First-principles data

clean C54-TiSi2(001), surface Ti atom (bonded to 8 Si, and to C of the adsorbate; 0.1 Å above the adsorbate-free surface's top heavy atom) beside intact adsorbed HfCp(NMe2)3, θ = 0.64 nm⁻²
functional: r2SCAN ΔSCF on r2SCAN+rVV10 geometries
remark: its lab check passed, but had no case like this; the thin slab distorts; the surface is metastable, as it has a lower form; partly dissociated, with a bond stretched by over 18%; its calibration, in a metal, may not carry over
Ti 2p3/2 binding energy (referenced to the Fermi level, calibrated to one measured line): 453.98 eV

pristine TiN(100), surface Ti atom (bonded to 5 N, and to I of the adsorbate; 0.1 Å below the adsorbate-free surface's top heavy atom; one of 4 alike) beside intact adsorbed HfI4, θ = 0.86 nm⁻²
functional: PBEsol ΔSCF on r2SCAN+rVV10 geometries
remark: its lab check passed, but had no case like this; its calibration, in a metal, may not carry over
Ti 2p3/2 binding energy (referenced to the Fermi level, calibrated to one measured line): 454.76 eV